Simulation summary

monoclinic InAgSO (space group P2/m, #10) by DFT (PBEsol) -> theoretical density 6.509 g/cm^3, avg. NN distance r_NN 2.272 Å, unit-cell edge length a 5.943 Å, cell parameter along the b axis 3.510 Å, c-axis length 6.658 Å, lattice parameter β (conventional cell) 95.82 degrees
Al2TaNbO8 (space group P2) by DFT (r2SCAN) -> theoretical density 6.282 g/cm^3, avg. NN distance r_NN 1.893 Å, unit-cell edge length a 4.532 Å, cell parameter along the b axis 5.453 Å, c-axis length 4.878 Å, lattice parameter β (conventional cell) 91.63 degrees
monoclinic Cd2MgCaBa2P2As2 (space group Cm, #8) by DFT (r2SCAN) -> theoretical density 4.882 g/cm^3, avg. NN distance r_NN 2.801 Å, unit-cell edge length a 17.70 Å, cell parameter along the b axis 4.330 Å, c-axis length 6.886 Å, lattice parameter β (conventional cell) 90.74 degrees
orthorhombic Al6Ir3Co3Ta4 (space group Fmm2, #42) by DFT (PBEsol) -> theoretical density 11.97 g/cm^3, avg. NN distance r_NN 2.658 Å, unit-cell edge length a 7.604 Å, cell parameter along the b axis 7.674 Å, c-axis length 15.59 Å, mean Co–neighbor distance (12 nearest neighbors) 2.703 Å